DFT results

At the ωB97X-D3(BJ) level, the product complex of the vapor-phase ligand redistribution Al(C2H5)F2 + Zn(C2H5)2 → Al(C2H5)2F + Zn(C2H5)F (spin-zero state) shows an Al-F internuclear distance for the bond broken in going from reactants to products of 1.81 Å, an Al-F Mayer bond order (bond broken by the reaction) of 0.57, a Zn-C internuclear distance for the bond broken in going from reactants to products of 4.17 Å, a Zn-C Mayer bond order (bond broken by the reaction) of 0.00, an Al-C bond distance (bond that forms during the reaction) of 1.95 Å and a Mayer bond order of the Al–C bond formed in the reaction of 1.04.